Simulation summary

Cl-terminated Si(100)-(2×1), one Cl per dimer atom, etch step Cl2(g) → Cl (near the surface, with no covalent bond to it) + Cl (on a further Si), with none of the surface's bonds parted (the first reaction of Cl2 near the Si-Ge back bond of (*Ge)SiCl3; once the site has reacted with 2 Cl2; Ge in place of three of the site's Si neighbours), 1.18 nm² cell; RPBE//r²SCAN+rVV10 (remark: not checked against measurements; includes the strain of a crowded layer); initial-state adsorption energy E_ads (negative values indicate binding) 0.11 eV
the Σ17 (334)[1-10] symmetric tilt grain boundary in bcc Fe; DFT (r2SCAN) (remark: r2SCAN probably overstates its magnetism); radius of the largest interstitial hole, to the nearest nucleus 1.94 Å